Simulation summary

When the reaction [C2H3O2]* + Mo(NtBu)2(NMe2)2 → NMe2* + [C2H3O2]Mo(NtBu)2(NMe2) (Mo(NtBu)2(NMe2)2 = bis(tert-butylimido)bis(dimethylamido)molybdenum) at a full inhibitor layer of acetic acid (bound by AcOH + OH* → C2H3O2* + H2O; 3.4 per nm²) on a-SiO2 with an OH site density of 4.1 sites/nm² (1.45 nm² cell, gas at 10 Pa) is calculated with transition-state theory on r2SCAN+rVV10 (remark: not checked against measurements; from a constrained structure, not a true saddle; one patch of a glass that a learned potential made; the slab has a lower form; with estimated vibrations), the log10 of the net turnover frequency in s⁻¹ at 150 °C, neglecting competing reactions is -9.7, the log10 of the net turnover frequency in s⁻¹ at 250 °C, neglecting competing reactions is -8.7 and the log10 of the net turnover frequency in s⁻¹ at 350 °C, neglecting competing reactions is -8.0.
We ran scalar-relativistic Hartree-Fock on an isolated pair of neutral N and I atoms (lowest electronic state found, relative to the separate atoms) (remark: not checked against measurements) and found that its interaction energy at a separation of 0.2 Å is 6948.5 eV, its interaction energy at a separation of 0.25 Å is 4297.8 eV, its interaction energy at a separation of 0.3 Å is 2833.1 eV, its interaction energy at a separation of 0.35 Å is 1978.3 eV, its interaction energy at a separation of 0.4 Å is 1435.2 eV and its interaction energy at a separation of 0.45 Å is 1058.9 eV.